{"formula": "AlTlSSe", "sg": "R3m, no. 160", "case": "biaxially strained by +2.25% in the (0001) plane", "xc": "GGA-PBEsol", "lowest optical phonon at the zone centre (negative if imaginary) [cm⁻¹]": 45.70}
{"formula": "GaInPAs", "sg": "R3m, no. 160", "xc": "PET-MAD-S 1.6 (machine-learned potential)", "volume [Å³ per atom]": 24.3}
{"formula": "TaVSe5", "sg": "I4mm", "case": "at 3 GPa", "xc": "GGA-PBE", "magnetic moment [μB per atom]": 0.00}
{"formula": "Cs2ClBr", "sg": "P4/mmm", "case": "+3% biaxial strain in the (001) plane", "xc": "GGA-PBEsol", "lowest optical phonon at the zone centre (negative if imaginary) [cm⁻¹]": 29.15, "mean electronic relative permittivity": 2.991, "long-wavelength refractive index (mean over directions)": 1.730, "birefringence (extraordinary less ordinary index)": -0.004}
{"formula": "VTi₃Ge₄Si₄", "sg": "Imm2, no. 44", "xc": "GGA-PBE", "formation energy [eV per atom]": -0.27}
{"formula": "Na", "sg": "P6₃/mmc, no. 194", "xc": "RPBE", "resistivity times mean free path, ρλ (in the basal plane) [10⁻¹⁶ Ω m²]": 14.10, "resistivity times mean free path, ρλ (along c) [10⁻¹⁶ Ω m²]": 14.10}
{"formula": "γ-CuBr", "case": "ε_[110] = +1.6%, uniaxial", "xc": "PET-MAD-S 1.6 (machine-learned potential)", "lowest optical phonon at the zone centre (negative if imaginary) [cm⁻¹]": 132.5}
{"formula": "ordered Mg₀.₅Zn₀.₅Se", "sg": "P6₃mc, no. 186", "xc": "GGA-PBE", "lattice constant a [Å]": 4.148, "lattice constant c [Å]": 13.56, "density [g/cm³]": 4.070, "mean distance to the nearest neighbour [Å]": 2.512, "shortest distance from Zn to its first shell of neighbours [Å]": 2.485, "longest distance from Zn to its first shell of neighbours [Å]": 2.525}